{"formula": "monoclinic C10H18N2NiO8", "sg": "P21/c", "xc": "r²SCAN+rVV10", "electrons per atom (filled shells, N 2p)": 2.9, "band centre from the valence band top (filled shells, N 2p) [eV]": -5.45, "electrons per atom (filled shells, H 1s)": 0.6, "band centre from the valence band top (filled shells, H 1s) [eV]": -6.55, "electrons per atom (filled shells, Ni 3d)": 8.2, "band centre from the valence band top (filled shells, Ni 3d) [eV]": -1.67}
{"formula": "tetragonal InMoNb2", "sg": "P4/mmm", "xc": "r2SCAN meta-GGA", "electrons per atom (filled shells, In 5p)": 2.3, "band centre from the Fermi level (filled shells, In 5p) [eV]": -3.05}